Simulation summary

Task: estimate the LAK on r2SCAN geometries result for the nearest metal to an H on metal at an O vacancy holding one H (charge -1; with two electrons trapped on metals) in amorphous indium gallium zinc oxide with an atomic ratio of In:Ga:Zn = 5:1:3 (remark: such values missed their lab check; a learned potential made the glass; most sites may ionize in a larger cell; most sites are probably less stable than at charge +1).
Answer: ⁶⁷Zn nuclear quadrupole coupling constant C_Q (mean absolute value, 10 sites with Zn in that position) 15.1 MHz, minimum absolute nuclear quadrupole coupling constant C_Q of zinc-67 among 10 sites where that atom is zinc 9.4 MHz, maximum magnitude of the ⁶⁷Zn quadrupolar coupling constant C_Q over 10 sites where that atom is Zn 21.1 MHz, 1σ spread in the magnitude of C_Q(⁶⁷Zn) across 10 Zn sites 4.2 MHz, site-averaged ⁶⁷Zn quadrupolar coupling magnitude abs(C_Q) over 7 sites bonded to 3 O and 1 H 16.0 MHz and site-averaged ⁶⁷Zn quadrupolar coupling magnitude abs(C_Q) over 3 sites bonded to 4 O and 1 H 12.9 MHz

Q: What does r2SCAN give for a metal with a share of the trapped electrons at interstitial H (charge -1; with two electrons trapped on metals) in amorphous ternary oxide containing indium and zinc in a mole ratio of 1 to 1 (remark: such values missed their lab check; a learned potential made the glass; most sites may ionize in a larger cell; most sites include a lasting rearrangement of the glass; most sites are probably less stable than at charge +1)?
A: The ⁶⁷Zn nuclear quadrupole coupling constant C_Q (mean absolute value, 13 sites with Zn in that position) is 16.5 MHz, the minimum absolute nuclear quadrupole coupling constant C_Q of zinc-67 among 13 sites where that atom is zinc is 8.4 MHz, the maximum magnitude of the ⁶⁷Zn quadrupolar coupling constant C_Q over 13 sites where that atom is Zn is 28.8 MHz and the 1σ spread in the magnitude of C_Q(⁶⁷Zn) across 13 Zn sites is 6.2 MHz.

Q: What does HSE06 on r2SCAN geometries give for the metal atom (of those within 4 Å) whose 1s level changes most at interstitial H (charge +1) in amorphous indium gallium zinc oxide with an atomic ratio of In:Ga:Zn = 1:1:4 (remark: such values missed their lab check; a learned potential made the glass; some sites include a lasting rearrangement of the glass)?
A: The ⁶⁷Zn nuclear quadrupole coupling constant C_Q (mean absolute value, 14 sites with Zn in that position) is 25.0 MHz, the minimum absolute nuclear quadrupole coupling constant C_Q of zinc-67 among 14 sites where that atom is zinc is 7.3 MHz, the maximum magnitude of the ⁶⁷Zn quadrupolar coupling constant C_Q over 14 sites where that atom is Zn is 57.3 MHz, the 1σ spread in the magnitude of C_Q(⁶⁷Zn) across 14 Zn sites is 14.2 MHz, the gallium-71 quadrupolar coupling magnitude C_Q averaged across 4 sites where the atom is gallium is 15.4 MHz and the ⁷¹Ga nuclear quadrupole coupling constant C_Q (smallest absolute value, 4 sites with Ga in that position) is 8.0 MHz.

Task: estimate the r2SCAN result for the metal atom (of those within 4 Å) whose 1s level changes most at interstitial H (charge +1) in amorphous indium gallium zinc oxide with an atomic ratio of In:Ga:Zn = 1:4:1 (remark: such values missed their lab check; a learned potential made the glass; some sites include a lasting rearrangement of the glass).
Answer: ⁶⁷Zn nuclear quadrupole coupling constant C_Q (mean absolute value, 5 sites with Zn in that position) 24.7 MHz, minimum absolute nuclear quadrupole coupling constant C_Q of zinc-67 among 5 sites where that atom is zinc 9.9 MHz, maximum magnitude of the ⁶⁷Zn quadrupolar coupling constant C_Q over 5 sites where that atom is Zn 43.9 MHz, 1σ spread in the magnitude of C_Q(⁶⁷Zn) across 5 Zn sites 14.3 MHz, gallium-71 quadrupolar coupling magnitude C_Q averaged across 24 sites where the atom is gallium 19.3 MHz and ⁷¹Ga nuclear quadrupole coupling constant C_Q (smallest absolute value, 24 sites with Ga in that position) 10.4 MHz

Task: estimate the LAK on r2SCAN geometries result for the nearest metal to an H on metal at an O vacancy holding one H (charge -1; with two electrons trapped on metals) in low-density amorphous InGaZnO4 (5.24 g/cm³) (remark: such values missed their lab check; a learned potential made the glass; some sites may ionize in a larger cell; most sites are probably less stable than at charge +1).
Answer: ⁶⁷Zn nuclear quadrupole coupling constant C_Q (mean absolute value, 12 sites with Zn in that position) 26.0 MHz, minimum absolute nuclear quadrupole coupling constant C_Q of zinc-67 among 12 sites where that atom is zinc 13.7 MHz, maximum magnitude of the ⁶⁷Zn quadrupolar coupling constant C_Q over 12 sites where that atom is Zn 52.3 MHz, 1σ spread in the magnitude of C_Q(⁶⁷Zn) across 12 Zn sites 11.5 MHz, site-averaged ⁶⁷Zn quadrupolar coupling magnitude abs(C_Q) over 3 sites bonded to 2 O and 1 H 31.0 MHz and site-averaged ⁶⁷Zn quadrupolar coupling magnitude abs(C_Q) over 9 sites bonded to 3 O and 1 H 24.4 MHz

Task: estimate the LAK on r2SCAN geometries result for the nearest metal to an H on metal at an O vacancy holding one H (charge +1) in amorphous ternary oxide containing indium and zinc in a mole ratio of 2 to 1 (remark: such values missed their lab check; a learned potential made the glass; some sites include a lasting rearrangement of the glass).
Answer: ⁶⁷Zn nuclear quadrupole coupling constant C_Q (mean absolute value, 7 sites with Zn in that position) 25.1 MHz, minimum absolute nuclear quadrupole coupling constant C_Q of zinc-67 among 7 sites where that atom is zinc 15.8 MHz, maximum magnitude of the ⁶⁷Zn quadrupolar coupling constant C_Q over 7 sites where that atom is Zn 35.6 MHz and 1σ spread in the magnitude of C_Q(⁶⁷Zn) across 7 Zn sites 7.6 MHz

Task: estimate the r2SCAN result for the nearest metal to an H on metal at interstitial H (charge -1) in amorphous In-Ga-Zn oxide (In:Ga:Zn = 1:2:1) (remark: such values missed their lab check; a learned potential made the glass; most sites include a lasting rearrangement of the glass; most sites probably have a lower form).
Answer: ⁶⁷Zn nuclear quadrupole coupling constant C_Q (mean absolute value, 12 sites with Zn in that position) 22.8 MHz, minimum absolute nuclear quadrupole coupling constant C_Q of zinc-67 among 12 sites where that atom is zinc 11.0 MHz, maximum magnitude of the ⁶⁷Zn quadrupolar coupling constant C_Q over 12 sites where that atom is Zn 36.1 MHz, 1σ spread in the magnitude of C_Q(⁶⁷Zn) across 12 Zn sites 7.5 MHz, site-averaged ⁶⁷Zn quadrupolar coupling magnitude abs(C_Q) over 9 sites bonded to 3 O and 1 H 23.5 MHz and site-averaged ⁶⁷Zn quadrupolar coupling magnitude abs(C_Q) over 3 sites bonded to 4 O and 1 H 20.9 MHz